With HSE06 on r²SCAN geometries, we obtain for a Ga atom (bonded to 4 O; 3.32 Å from the defect) at an O vacancy holding one H (charge -1; as H on metal; the missing O was bonded to 1 Ga and 3 Zn; nearest metals Zn at 1.5 Å, Ga at 1.7 Å, Zn at 2.0 Å, Zn at 2.3 Å and Ga at 3.4 Å) in a-InGaZnO (In:Ga:Zn = 1:3:6) (remark: such values missed their lab check; a learned potential made the glass; metals trap two of the electrons, and in HSE06 such forms are almost never as stable as charge +1) a quadrupole coupling C_Q of ⁷¹Ga of -13.0 MHz.
Calculations on H_i in a-In-W-O (In:W = 14:1) (mean over sites, Fermi level at the conduction band minimum, against ½H2) with hybrid DFT (HSE06) (remark: a learned potential made the glass; not checked against measurements; single trapped electrons weren't searched, and may be lower in hybrids) yield a formation energy (charge +1) of -1.02 eV and a formation energy (charge -1, counting only the hydride at -1) of 1.32 eV.